DFT results

barium zirconium oxide (BaZrO3) (I4/mcm) was studied in SevenNet-0+D3(BJ) (machine-learned potential), where its ΔHf equals -3.35 eV atom⁻¹. Experimentally, BaZrO3 (Pm-3m) has a formation enthalpy of -1779.5 kJ/mol (298 K).
Y3ScAl4(110) surface (P4/mmm) (film thickness 7.4 Å) was studied in DFT (PBEsol), where its DOS near EF (about ±0.2 eV) equals 1.045 states/eV per atom.